crystal & space group & system & functional & remark & result \\
\hline
a free-standing (001) film of 6 cation layers cut from polar orthorhombic (Pca21) HfO2 & - & polar axis c, 1×2 cell, with 2 × (OH⁻ added on the positive face and H⁺ added on the negative face), doped with 1 La for Hf and 1 interstitial H per 52 Å² cell, dopants in the middle layers & r2SCAN+rVV10 & not checked against measurements & dopant-induced mean bond-vector change of cation layer 1 (layers counted from the polarization's positive face) 0.01 Å; dopant-induced mean bond-vector change of cation layer 2 (layers counted from the polarization's positive face) 0.02 Å; dopant-induced mean bond-vector change of cation layer 3 (layers counted from the polarization's positive face) 0.07 Å; dopant-induced mean bond-vector change of cation layer 4 (layers counted from the polarization's positive face) 0.28 Å; dopant-induced mean bond-vector change of cation layer 5 (layers counted from the polarization's positive face) 0.56 Å; dopant-induced mean bond-vector change of cation layer 6 (layers counted from the polarization's positive face) 0.60 Å \\
elementary step CH$_3$Br* + * → CH$_3$* + Br* on Mo$_5$Si$_3$(110) with Si termination & - & - & rev-vdW-DF2 & this method missed its lab check & energy barrier for the surface reaction from the adsorbed initial state 0.40 eV; saddle-point energy with respect to the gaseous reactant -0.21 eV \\
hydroxylated anatase TiO$_2$(001) surface (4.7 terminal OH/nm²) & - & surface Ti atom (bonded to 6 O; 1.5 Å below the adsorbate-free surface's top heavy atom) beside intact adsorbed HfI4, coverage 0.78 per nm² & HSE06 ΔSCF on r2SCAN+rVV10 geometries & its lab check passed, but had no case like this; the real surface's full reconstruction is left out; its calibration, in a metal, may not carry over; less sure, as electrons probably drifted into a level that the hole pulls down; less sure for a transition metal in a compound & Ti 2p3/2 binding energy (referenced to the vacuum level of the adsorbate-free surface, calibrated to one measured line) 464.06 eV \\
an O vacancy near the interface of HfO2 on GaN(0001) & - & 3.0 Å into the amorphous HfO2 from interface 1, the Ga face, (0001), of GaN against HfO2, at a site bonded to 3 Hf & r2SCAN meta-GGA & one site in one model; one charge is only metastable; the glass itself may hold the carrier; includes a wider rearrangement of the stack; the defect moves or rebonds away from this site; a lower structure may be missing; the same calculation in HSE06 missed its lab check & +2/+1 trap level above the GaN valence band edge 3.33 eV \\
*CHCHCHCCHCH + *O → *CHCHCCHCHC + *OH on Rh(100) & - & - & rev-vdW-DF2 & not checked against measurements & reaction energy E$_{rxn}$, non-interacting separate adsorbates -0.19 eV \\
cristobalite-like GeSe2 & I-42d & Cr on Ge's site & r2SCAN+rVV10 & - & m$_{loc}$(Cr), q = -3, PAW-sphere projection 2.75 μB \\
bulk PbF2 & Fm-3m & etch reaction PbF2(s) + 2 HBr(g) → PbBr2(g) + 2 HF(g) & HSE06-D3(BJ)//r2SCAN+rVV10 & only r2SCAN+rVV10 has a lab check's verdict & overall reaction energy per atom removed 1.01 eV \\
zinc-blende GaAs & F$\bar{4}$3m & nearest-neighbor $\mathrm{Se_{As}}$–$\mathrm{Si_{As}}$ pair, charge 0, atom: Se with 4 Ga at 2.54 to 2.60 Å, part of the defect & r2SCAN ΔSCF & such values missed their lab check, which had only other elements; one k-point can split like atoms by about 0.3 eV & Se 3d XPS chemical shift vs. Se on the As site (q = +1) -0.28 eV; initial-state term of ΔE$_B$(Se 3d) (reference: Se on the As site, defect charge +1) -0.28 eV; final-state contribution to the Se 3d core-level shift relative to Se on the As site in charge state +1 0.00 eV \\